Computed values

amorphous In-Ga mixed oxide with a molar In-to-Ga ratio of 1:5, O atom (bonded to 1 In and 2 Ga; 3.84 Å from the defect) at interstitial H (charge -1; as H on metal; nearest metals Ga at 1.5 Å, Ga at 2.3 Å, Ga at 2.9 Å, Ga at 3.3 Å and In at 3.4 Å) by LAK on r²SCAN geometries (remark: such values missed their lab check; a learned potential made the glass; usually not the lowest form at this charge) => ¹⁷O QCC (C_Q) 5.12 MHz
amorphous In-Zn mixed oxide with a molar In-to-Zn ratio of 1:3, Zn atom (bonded to 4 O; 3.00 Å from the defect) at an O vacancy with one H 3.4 Å away (charge -1; as H on metal; the missing O was bonded to 3 In and 1 Zn; the metals nearest to the vacant site are In at 1.7 Å, Zn at 2.0 Å, Zn at 2.2 Å, Zn at 2.7 Å and Zn at 3.0 Å) by r2SCAN (remark: not checked against measurements; a learned potential made the glass; it may ionize in a larger cell; metals trap two of the electrons, and in HSE06 such forms are almost never as stable as charge +1; without the cell's charged background, about 0.2 eV higher per unit of positive charge; with the core hole its sign may differ) => initial-state ΔBE(Zn 1s) vs. the Zn mean in the defect-free film 0.25 eV, defect-induced initial-state shift in the Zn 1s binding energy of the same atom 0.18 eV
Al2O3-on-germanium system with (001) substrate orientation, added N atom (bonded to 3 Ge at 1.92 Å; 1.2 Å into the Ge from the interface) at a Ge dangling bond (backed by three Ge) with N in place of the Ge (charge 0; 1.2 Å into the Ge from the interface) in a stack by r²SCAN ΔSCF on HSE06 geometries (remark: atoms' shifts narrowly missed their lab check; one small model of the interface) => Ge-VBM-referenced N 1s binding energy E_b with single-line calibration to experiment 397.11 eV
CHOH* → CH* + OH* on Rh(100) by rev-vdW-DF2 (remark: not checked against measurements) => Δ_rE for separately adsorbed species -0.92 eV
reaction of Sn(CH3)4 with N2H4 to form Sn(NH2NH)(CH3)3 and CH4 in the gas phase by ωB97X-D3(BJ) => Δ_rS(298 K, 1 bar) -2.3 J/(mol K), zero-point vibrational energy contribution to the heat of reaction -4.8 kJ/mol
gaseous AlMe2(dmae), name: (2-dimethylaminoethoxo)dimethylaluminium by G0W0@ωB97X-D3(BJ)//ωB97X-D3(BJ) (remark: not checked against measurements) => ionization energy of occupied level 20, counted from the highest, degenerate levels grouped 24.2 eV, ionization energy of occupied level 21, counted from the highest, degenerate levels grouped 29.4 eV, ionization energy of occupied level 22, counted from the highest, degenerate levels grouped 30.2 eV
adsorbate-free W(110), N atom (bonded to 2 C and Hf) of intact adsorbed Hf(NEtMe)4, coverage 0.67 per nm² by r²SCAN ΔSCF on r²SCAN+rVV10 geometries (remark: not checked against measurements; the hole is probably overscreened in this small cell; a charge-transfer final state, so the main line may lie higher) => core-level N 1s binding-energy shift (relative to N bonded to 2 C and Hf in gaseous Hf(NEtMe)4, after adding the adsorbate-free surface's work function) 0.25 eV, final-state (screening) part of the N 1s shift (relative to N bonded to 2 C and Hf in gaseous Hf(NEtMe)4, after adding the adsorbate-free surface's work function) -1.52 eV
bare GaN(10-10) surface, ordered monolayer of the amine C18H39N (R-NH2 → RNH2*, R = octadecyl) by rev-vdW-DF2 (remark: this kind of calculation missed its lab check; at one density or more, protons moved, so the layer isn't quite the equation's product) => surface density that minimises the energy per adsorbed molecule (2.43, 3.04 and 4.06 compared) 3.04 molecules/nm²
ZnTe (#216), in tension along [100], other stresses relaxed by r2SCAN (remark: this method missed its lab check; in r2SCAN an instability sets in before the peak) => ideal tensile strength σ_ideal at the first Cauchy stress maximum 17.1 GPa, theoretical strength as a fraction of the modulus of elasticity E 0.380
alpha-quartz SiO2 (#154), Ge_Si–Na_i complex, net spin 0 μB at charge +1 and 1 μB at charge 0, in a metastable form at charge +1 by HISS (remark: one charge is never the lowest (negative U); such values missed their lab check) => vertical absorption energy for exciting an electron from the defect at charge 0 to the conduction band 5.46 eV, vertical emission energy for radiative hole capture at charge state 0 3.51 eV
amorphous In-Ga mixed oxide with a molar In-to-Ga ratio of 2:1, O atom (bonded to 2 In and 1 Ga; 2.60 Å from the defect) at an O vacancy holding one H (charge -1; as H on metal; the missing O was bonded to 2 In and 1 Ga; nearest metals Ga at 1.6 Å, In at 1.9 Å, In at 2.4 Å, In at 3.1 Å and Ga at 3.1 Å) by r2SCAN (remark: such values missed their lab check; a learned potential made the glass; metals trap two of the electrons, and in HSE06 such forms are almost never as stable as charge +1; the sign means little, as η is near 1) => ¹⁷O QCC (C_Q) -4.03 MHz, η (EFG) 1
Mo((CH3)3CN)2(N(CH3)2)2* → Mo((CH3)3CN)(N(CH3)2)2* + (CH3)3CN* on Mo(110) at an Zn precoverage of 14.3 nm⁻², 1.75 nm² cell by harmonic transition-state theory on optB88-vdW//rev-vdW-DF2 (remark: the same calculation in rev-vdW-DF2 missed its lab check on clean surfaces' barriers; may be too fast, as any rise to the separated fragments isn't counted) => log10(k_1/s⁻¹), forward step, T = 200 °C -10.3, log10(k_1/s⁻¹), forward step, T = 300 °C -6.5, log10(k_1/s⁻¹), forward step, T = 400 °C -3.8, log10 γ at 300 °C, γ = reaction probability per gas-surface collision -17.0
A-La2O3, Si_La–O_i complex, charge 0, spin 1/2, about C1 symmetry by DD-PBE0 on HSE06 geometries (remark: this charge is never the stable one) => combined contribution of all lanthanum atoms to the net spin magnetisation 0.00 electrons, combined contribution of all oxygen atoms to the net spin magnetisation 1.00 electrons, combined contribution of all silicon atoms to the net spin magnetisation 0.00 electrons
N2O* → NO* + N* on Ru(0001) at a MeCp precoverage of 1.9 nm⁻², 1.59 nm² cell by harmonic transition-state theory on RPBE//rev-vdW-DF2 => log10(k_1/s⁻¹), forward step, T = 200 °C 11.8, log10(k_1/s⁻¹), forward step, T = 300 °C 12.0, log10(k_1/s⁻¹), forward step, T = 400 °C 12.1, log10 of the backward rate constant in site⁻¹ s⁻¹ at 300 °C and unit coverages -7.4, log10 of the reactive sticking coefficient at 300 °C, neglecting site blocking by the layer -2.6
cluster of 4 In atoms on adsorbate-free Si(100) in the p(2×2) buckled-dimer reconstruction, unreacted with the surface by HSE06+D3(BJ)//r²SCAN+rVV10 (remark: the same calculation in r2SCAN+rVV10 missed its lab check; the flat form isn't level) => E(heaped or upright) − E(flat-lying) 1.76 eV
the aqueous oxidation of the Si-Ge bond of Si(OH)3-Ge(SiH3)3 (a cluster model of SiGe) by peracetic acid, 3 further explicit waters, etchant at 1 mol/L, multistep oxidation by ωB97M-V/SMD//B3LYP-D4 (remark: this method missed its lab check; the change with temperature is unreliable; ωB97M-V's barriers for Ge and SiGe are far above those from measured etch rates) => free energy of activation ΔG_act (80 °C, max. rise from reactants or any prior minimum) 86.6 kJ/mol, log10 of the per-bond transition state theory rate in s⁻¹ at 80 °C in 1 M etchant 0.1